Task: estimate the r²SCAN result for BaGaKNi (Cmcm).
Answer: ΔEf -0.2 eV atom⁻¹

Q: What does GGA-PBEsol give for ScHfRhPt (F-43m)?
A: The ΔEf is -1.0 eV atom⁻¹.